Computed values

Compound & Symmetry & Case & observed & Theory & Remark & Result \\
\hline
LiAgCl$_{2}$ & #156 & neutral chlorine vacancy (V$_{\mathrm{Cl}}$) (next to 3 Ag and 1 Li), supercell size: 36 atoms & - & PBE & doubtful: the moment doesn't fit the electron count, so bands are partly filled on this k-mesh & net magnetic moment of the simulation cell (spin only) 0.748 μ_B; maximum atom-resolved spin moment 0.086 μ_B \\
monoclinic Li$_{2}$CO$_{3}$ (001) & - & 5.8-Å-thick slab & - & RPBE & - & ionization energy 5.80 eV \\
4H-Au (0001) & - & 7.2-Å-thick slab & - & PBEsol & - & average distance from each atom to its closest neighbor 2.866 Å; separation of the film's two opposite outermost atomic planes 4.776 Å; shortest interatomic distance 2.866 Å \\
Cs$_{2}$SiF$_{6}$ (110) & #225 & 12.5-Å-thick slab & - & PBEsol & - & ionization energy 7.79 eV \\
PdGa5 & I4/mcm & - & - & PBEsol & doubtful & density of states within about 0.4 eV of the Fermi energy 0.241 states/eV per atom \\
GeSb$_{2}$Se$_{2}$Te$_{2}$ & #160 & nanosheet, number of layers: 1 & - & r²SCAN+rVV10 & doubtful: it includes the strain energy of another functional's geometry & formation energy per atom -0.09 eV per atom \\
beta1-NiZn & P4/mmm & (110) surface, 5.7 Å film & - & r2SCAN & - & density of states within about 0.2 eV of the Fermi energy 0.495 states/eV per atom \\
In$_{5}$GaP$_{2}$As$_{4}$ & #6 & - & - & MACE-MPA-0 (machine-learned potential) & - & atomic volume 27.6 Å3/atom \\
BAl$_{3}$N$_{4}$ & #8 & - & - & PBE & - & formation energy per atom -1.15 eV per atom \\
Au$_{3}$Li (111) & #221 & 4.6-Å-thick slab & - & PW91 & doubtful & density of states within about 0.2 eV of the Fermi energy 0.259 states/eV per atom \\
4H-ZnS & #186 & - & band gap = 3.85 eV (4H) & HSE06 & - & computed largest eigenvalue gap in the neighborhood of the Fermi level 3.434 eV; computed HOMO-LUMO gap 3.434 eV \\
ordered TiSi$_{0.5}$Ge$_{0.5}$ & #12 & silicon-site indium (In$_{\mathrm{Si}}$), 25% In substitution & - & LDA & - & density of states within about 0.4 eV of the Fermi energy 0.689 states/eV per atom \\